DFT results

At the PBEsol on HSE06 geometries level, substitutional As on the N site complexed with a Ga vacancy in hexagonal GaN (charge -2, spin 1/2, about Cs symmetry, nucleus: Ga with 3 N at 1.94 to 1.97 Å and 1 As at 2.37 Å, 2.37 Å from the atom with the most spin) (remark: the isotropic part lacks core polarization) shows a ⁶⁹Ga isotropic hyperfine coupling of 93.4 MHz and a b(⁶⁹Ga) (axial hf term, A∥ = a + 2b) of 9.55 MHz.

At the r²SCAN on HSE06 geometries level, substitutional N on the O site complexed with an O vacancy in beta-Ga₂O₃ (charge +2, spin 1/2, on the O site with 4 Ga at a mean 2.01 Å and the O site with 3 Ga at a mean 1.87 Å, about C1 symmetry, nucleus: Ga with 3 O at 1.84 to 1.87 Å and 1 N at 1.89 Å, 1.89 Å from the atom with the most spin) (remark: the isotropic part lacks core polarization; in a test radical the isotropic part was over 25% off the all-electron value) shows a ⁶⁹Ga isotropic hyperfine coupling of -129 MHz and a b(⁶⁹Ga) (axial hf term, A∥ = a + 2b) of 3.17 MHz.

At the DD-PBE0 on HSE06 geometries level, substitutional W on the In site complexed with a Ga vacancy in InGaZnO₄ (P2/m, #10) (Ga and Zn ordered in rows, charge +2, spin 1, on the In site with 6 O at a mean 2.19 Å, about C1 symmetry, nucleus: Ga with 5 O at 1.86 to 2.17 Å, 4.01 Å from the atom with the most spin) (remark: the isotropic part lacks core polarization) shows a ⁶⁹Ga isotropic hyperfine coupling of -46.1 MHz and a b(⁶⁹Ga) (axial hf term, A∥ = a + 2b) of -0.49 MHz.